Computed values

r2SCAN meta-GGA predicts that zinc(II) oxide (space group P63mc) (WZ, (11-22)[-1-123] shear loading, other σ_ij = 0) has a length of the most stretched Zn–O bond at 0% shear strain of 1.973 angstrom, a length of the most stretched Zn–O bond at 1.4% shear strain of 1.973 angstrom, a length of the most stretched Zn–O bond at 3.5% shear strain of 1.973 angstrom, a length of the most stretched Zn–O bond at 7% shear strain of 1.975 angstrom, a length of the most stretched Zn–O bond at 10.5% shear strain of 1.977 angstrom and a length of the most stretched Zn–O bond at 14% shear strain of 1.981 angstrom.